crystal; symmetry; case; theory; remark; result
HfTaCN; P4/mmm; gap: HSE06, wavelength: 193, period: 100, width: 30, height: 150; an index that was given by hand; with an index that was given by hand; "wire-grid ER (193 nm) 33.0 dB; wire-grid pass-axis transmission (193 nm) 25 %; film n at 193 nm 2.42; film extinction coefficient at 193 nm 1.58"
AlSiCN; P3m1; gap: HSE06, wavelength: 193, period: 100, width: 30, height: 150; an index that was given by hand; with an index that was given by hand; "wire-grid ER (193 nm) 39.9 dB; wire-grid pass-axis transmission (193 nm) 29 %; film n at 193 nm 2.13; film extinction coefficient at 193 nm 1.12"
HgIn₂O₂IBr₂; P-1; -; Meep, on r²SCAN+rVV10 with the gap of HSE06; -; "wire-grid ER (193 nm) 16.9 dB; wire-grid pass-axis transmission (193 nm) 35 %"
Ni₄TaNb₃Sb₄O₂₄; P2; gap: HSE06, wavelength: 193, period: 100, width: 30, height: 150; Meep, on r²SCAN+U with the gap of HSE06; -; "wire-grid ER (193 nm) 36.2 dB; wire-grid pass-axis transmission (193 nm) 29 %"
SrGa₂N₂; R-3m; -; Meep, on r²SCAN with the gap of HSE06; -; "wire-grid ER (193 nm) 30.8 dB; wire-grid pass-axis transmission (193 nm) 26 %"
Pd₆Ga₂O₉; F222; -; Meep, on r²SCAN with the gap of HSE06; -; "wire-grid ER (193 nm) 42.0 dB; wire-grid pass-axis transmission (193 nm) 19 %"